Formula  Case  Functional  Remark  Result
interstitial oxygen near the interface between amorphous Al₂O₃ and the underlying amorphous InGaZnO₄  4.1 Å into the amorphous InGaZnO4 from interface 2, bonded to 1 Ga + 1 O + 1 Zn at charge 0, bonded to 1 Al + 2 In + 1 Zn at charge -2  HSE06 hybrid DFT  one site in one model; includes a wider rearrangement of the stack; not converged with the cell's size; its depth differs with its charge; this method missed its lab check  effective correlation energy U for defect charge q = -1 -0.69 eV
hydroxylated α-cristobalite SiO₂(101) (single silanols, 4.9 OH/nm²)  band of the torsion of OH bonded to Si (mixed with the Si-O stretch of OH bonded to Hf and Si; one mode per cell) at the reacting site after the step O-HfCl2(OH)* + H2O → O-HfCl(OH)2* + HCl (earlier: HfCl4 binds at O-H and loses Cl as HCl, then H2O replaces the grafted group's Cl with OH, releasing HCl), in-plane cell area of 1.6 nm²  DFT (PBEsol)  such values missed their lab check in r2SCAN+rVV10; the product may have lower forms  band position (harmonic approximation) 885 cm^-1
amorphous indium gallium zinc oxide with an atomic ratio of In:Ga:Zn = 1:3:2  Ga atom (bonded to 4 O; 3.58 Å from the defect) at an O vacancy (charge +2; the missing O was bonded to 2 Ga; nearest metals Ga at 1.6 Å, Ga at 2.7 Å, Zn at 2.8 Å, Ga at 3.1 Å and In at 3.5 Å)  HSE06 on r2SCAN geometries  such values missed their lab check; a learned potential made the glass; includes a lasting rearrangement of the glass  ⁷¹Ga quadrupole coupling C_Q (eQV_zz/h) 25.1 MHz
clean Si₀.₅Ge₀.₅(001)-(2×1) strained to Si (−2.0%)  reaction S (adatom) + Si (top layer) → S (top layer) + Si (adatom) (an adatom's exchange into the top layer), A = 2.36 nm² per surface cell  r2SCAN+rVV10  its electronic state is in doubt; one random arrangement of the alloy  change in activation barrier due to zero-point energy -0.04 eV
bare cubic TaN(100), distorted  C atom (bonded to 2 H, C and Al) of intact adsorbed AlEt3, coverage 0.65 per nm²  r2SCAN ΔSCF on r2SCAN+rVV10 geometries  its lab check passed, but had no case like this; the thin slab distorts; the surface is metastable, as it has a lower form; the slab is probably too thin, so it may be 0.4 eV off; the hole is probably overscreened in this small cell  C 1s core-level binding energy relative to E_F (calibrated against one experimental peak) 284.53 eV
AlClI₃* → AlI₃* + Cl* on Al/Cu-terminated θ-CuAl₂(101)  -  RPBE//rev-vdW-DF2  this method puts whole depositions too far uphill  reaction energy relative to isolated adsorbed species, without coadsorbate interactions -0.62 eV
reaction 2 Ni(iPr-dad)2(g) + SiCl4(g) → Ni2Si(s) + 2 iPr-dad(g) + 6 C2H4(g) + 4 HCN(g) + 4 HCl(g)  iPr-dad: 1,4-diisopropyl-1,4-diazabutadiene  rev-vdW-DF2  this method missed its lab check, putting depositions too far uphill  ΔE_rxn (electronic) 13.38 eV; Δ_rG at 200 °C, p_i = 1 bar for every gas 1.70 eV; Δ_rG at 300 °C, p_i = 1 bar for every gas -0.46 eV; Δ_rG at 400 °C, p_i = 1 bar for every gas -2.60 eV
an O vacancy in amorphous In-Ga-Zn oxide (In:Ga:Zn = 5:1:6)  162-atom sample no. 3  DD-PBE0 + transition-state theory with r2SCAN prefactors  a learned potential made the glass; not checked against measurements; corrected for the glass's own relaxation  log10 of the defect diffusivity in cm²/s, charge +2, 100 °C -22.9